{"compound": "4H-silicon carbide", "space_group": "P63mc", "system": "complex of vanadium incorporated on the Si sublattice and a C-on-Si antisite defect, 4H polytype, charge -1, spin 1, on the quasi-cubic site of Si and the quasi-cubic site of Si, about C1 symmetry, nucleus: Si with 4 C at 1.88 to 1.92 Å, 3.03 Å from the atom with the most spin", "method": "PBEsol on HSE06 geometries", "net spin on the atom (in its Voronoi cell) [electrons]": 0.015}
{"compound": "cubic Y2O3", "space_group": "Ia-3", "system": "Al on Y's site, charge +2, spin 1, on the Y site with 6 O at a mean 2.28 Å, about C2 symmetry, nucleus: Y with 6 O at 2.21 to 2.37 Å, 2.32 Å from the atom with the most spin, mean of 2 alike", "method": "PBEsol on HSE06 geometries", "net spin on the atom (in its Voronoi cell) [electrons]": -0.006}
{"compound": "HfO2", "space_group": "Pca21", "system": "Mg on Hf's site next to Ta on Hf's site, charge -2, spin 1/2, about C1 symmetry, nucleus: Hf with 7 O at 2.04 to 2.23 Å, 3.45 Å from the atom with the most spin", "method": "r²SCAN on HSE06 geometries", "remark": "the electron may be partly the host's own", "net spin on the atom (in its Voronoi cell) [electrons]": 0.009}
{"compound": "zinc-blende GaP", "space_group": "F-43m", "system": "Ga on P's site, charge -1, spin 1/2, about Cs symmetry, nucleus: P with 4 Ga at 2.35 to 2.41 Å, 3.78 Å from the atom with the most spin, mean of 2 alike", "method": "PBEsol on HSE06 geometries", "net spin on the atom (in its Voronoi cell) [electrons]": 0.046}
{"compound": "hexagonal lanthanum oxide", "system": "Cu incorporated on the La sublattice, charge +1, spin 1/2, about C1 symmetry, nucleus: La with 7 O at 2.26 to 2.80 Å, 2.75 Å from the atom with the most spin", "method": "r²SCAN on HSE06 geometries", "remark": "a lower, rearranged state exists", "net spin on the atom (in its Voronoi cell) [electrons]": -0.006}
{"compound": "zinc-blende boron nitride", "system": "Co incorporated on the B sublattice, charge 0, spin 1, about Cs symmetry, nucleus: Co with 4 N at 1.77 to 1.79 Å, part of the defect and with the most spin", "method": "HSE06", "net spin on the atom (in its Voronoi cell) [electrons]": 1.638, "net s spin on the atom (in its PAW sphere) [electrons]": 0.005, "net p spin on the atom (in its PAW sphere) [electrons]": 0.125, "net d spin on the atom (in its PAW sphere) [electrons]": 1.482}
{"compound": "gallium arsenide", "system": "complex of H in an interstitial position and Si incorporated on the Ga sublattice, charge +1, spin 1/2, about C3v symmetry, nucleus: Ga with 4 As at 2.44 to 2.46 Å, 6.8 Å from the atom with the most spin, mean of 3 alike", "method": "r²SCAN on HSE06 geometries", "remark": "this charge is never the stable one", "net spin on the atom (in its Voronoi cell) [electrons]": 0.008}
{"compound": "zinc-blende GeSi", "system": "Ag incorporated on the Si sublattice, an ordered alloy, charge -1, spin 1, about C3v symmetry, nucleus: Ge with 4 Si at 2.40 to 2.41 Å, 6.05 Å from the atom with the most spin, mean of 6 alike", "method": "HSE06", "remark": "the ground state is unsure", "net spin on the atom (in its Voronoi cell) [electrons]": 0.032, "net s spin on the atom (in its PAW sphere) [electrons]": 0.003, "net p spin on the atom (in its PAW sphere) [electrons]": 0.018, "net d spin on the atom (in its PAW sphere) [electrons]": 0.001}